First-principles data

crystal; symmetry; case; method; remark; result
ordered WS1.5Te0.5; P2/m; 2D form, 3 layers; rVV10; doubtful; electron affinity χ 3.67 eV
Fr2NaFeCl6; Fm-3m; (110) surface, 11.0 Å film; r2SCAN+rVV10; -; magnetic moment 0.50 μ_B/atom
Ca2Bi2Se5; P-3m1; Mg_Bi, 1 in 8; rVV10; doubtful; "total spin magnetic moment of the cell 0.395 μB; maximum atom-resolved spin moment 0.049 μB"
ScTa2Ru; Immm; (010) surface, 4.5 Å film; DFT-r2SCAN; -; calculated VBM–CBM gap 0.00 eV